Simulation summary

Formula	Symmetry	Method	DD-r2SCANH minimum direct gap minus fundamental gap [eV]
Ba2AlNbO6	Fm-3m	DD-r2SCANH with spin-orbit coupling	0.00
Li4MoO5	P-1	DD-r2SCANH with spin-orbit coupling	0.06
Na3LiMo2O8	C2/c	DD-r2SCANH with spin-orbit coupling	0.00
KNa2AlV2O8	P-3m1	DD-r2SCANH	0.00